Calculated properties

[CuI]3 + CH₃CH(CH₃)OH thermal ALD of Cu on an Cu(111) substrate, doses: 10 Pa for 2 s then 100 Pa for 10 s, with 5 s purges / a mean-field microkinetic model on r2SCAN+rVV10//rev-vdW-DF2 (worse than guessing on published processes) (remark: this model missed its lab check; growth may be false or begin too cold, as the functionals may put it too far downhill; unlimited, CVD-like growth from an endless supply of gas) / net Cu loading per cycle at T = 400 °C 0.30 atoms/nm²